ZnLiNaS₂ (P3m1, #156)
functional: DFT-LDA
remark: doubtful: it includes the strain energy of another functional's geometry
energy of formation: -1.16 eV per atom

CdBaNaSb (P4̄3m, #215)
functional: SevenNet-0 (machine-learned potential)
energy of formation: -0.49 eV per atom

MnCrV₂ (Fm3̄m, #225)
functional: r2SCAN meta-GGA
energy of formation: -0.06 eV per atom

Re₄V₃Si (Pmmm, #47)
functional: DFT-LDA
remark: doubtful: it includes the strain energy of another functional's geometry
energy of formation: -0.34 eV per atom

SnSi₅Ge₆ (C222, #21)
functional: HSE06 hybrid DFT
remark: doubtful: it includes the strain energy of another functional's geometry
energy of formation: 0.05 eV per atom

Al2SbBi (R-3m)
functional: rSCAN
remark: doubtful: it includes the strain energy of another functional's geometry
energy of formation: 0.12 eV per atom

TaS3 (Cmcm)
functional: r2SCAN+D3(BJ)
energy of formation: -1.01 eV per atom

Sr₄As₂ClBr (P1̄, #2)
functional: r2SCAN meta-GGA
energy of formation: -1.89 eV per atom

ZnHg3Te4 (Amm2)
functional: r2SCAN meta-GGA
energy of formation: -0.27 eV per atom

RhCoCr₄ (F4̄3m, #216)
functional: DFT-LDA
remark: doubtful: it includes the strain energy of another functional's geometry
energy of formation: 0.11 eV per atom

TaMg₃S₄ (Cmmm, #65)
functional: r2SCAN-L
remark: doubtful: it includes the strain energy of another functional's geometry
energy of formation: -1.16 eV per atom

Pb₃GeSe₄ (C2/m, #12)
functional: rVV10
energy of formation: -0.32 eV per atom

Pt₃Co₄Mn₃ (P3m1, #156)
functional: DFT-LDA
remark: doubtful: it includes the strain energy of another functional's geometry
energy of formation: 0.05 eV per atom

Y₂GeO₅ (C2/c, #15)
functional: SevenNet-0 (machine-learned potential)
energy of formation: -2.96 eV per atom

Zn₅Cd₂S₅Se₂ (R3m, #160)
functional: r2SCAN meta-GGA
energy of formation: -0.87 eV per atom

Al₂Ga₃InMn₆ (Cm, #8)
functional: MS0
remark: doubtful: it includes the strain energy of another functional's geometry
energy of formation: -0.19 eV per atom

Cu₂Ni₄Fe (C2/m, #12)
functional: DFT (PBEsol)
energy of formation: 0.01 eV per atom

GaCoRhTi (I4̄m2, #119)
functional: r2SCAN meta-GGA
remark: doubtful: it includes the strain energy of another functional's geometry
energy of formation: -0.73 eV per atom

Na2Ge2Se5 (P21/c)
functional: r2SCAN meta-GGA
energy of formation: -0.69 eV per atom

PtCu6 (R-3)
functional: DFT (PBEsol)
energy of formation: -0.07 eV per atom

NaLiRu2S6 (C2)
functional: revTPSS
remark: doubtful: it includes the strain energy of another functional's geometry
energy of formation: -0.49 eV per atom

CI3F3Si (C2/m)
functional: r2SCAN+SOC
remark: doubtful: it includes the strain energy of another functional's geometry
energy of formation: -1.18 eV per atom

Zn₂RbCsSbP (P3̄m1, #164)
functional: r2SCAN meta-GGA
energy of formation: -0.46 eV per atom

Ac₂NOCl (P3m1, #156)
functional: HSE06 hybrid DFT
remark: doubtful: it includes the strain energy of another functional's geometry
energy of formation: -2.51 eV per atom